clean (10-10) surface of GaN, surface Ga atom (bonded to 3 N, and to F of the adsorbate; 0.1 Å below the adsorbate-free surface's top heavy atom) beside intact adsorbed MoF6, adsorbed at a surface density of 1.01 × 10¹⁴ per cm² by r²SCAN on r²SCAN+rVV10 geometries => Bader effective charge of gallium in the ground state 1.68 e, Bader charge on Ga in the core-hole state, including the charge of the hole 2.01 e